Computed values

LuAP (LuAlO3) (space group R3c), neutral Lu vacancy (VLu), 40-atom simulation cell; r2SCAN meta-GGA; net spin moment of the cell 3 μB; largest spin moment on one atom 0.437 μB
InGa3Al2N6 (space group P3m1), neutral Ga vacancy (VGa) (site 1 of 3), 36-atom simulation cell; PW91 (remark: doubtful: the moment doesn't fit the electron count, so bands are partly filled on this k-mesh); net spin moment of the cell 2.75 μB; largest spin moment on one atom 0.281 μB
SnSi3 (space group P3m1), neutral Si vacancy (VSi) (next to 4 Si), 36-atom simulation cell; DFT (PBEsol) (remark: doubtful); net spin moment of the cell 0.236 μB; largest spin moment on one atom 0.022 μB
SnSi4C5 (space group R3m), neutral C vacancy (VC) (site 4 of 5), 30-atom simulation cell; DFT (PBEsol) (remark: doubtful); net spin moment of the cell 0.120 μB; largest spin moment on one atom 0.013 μB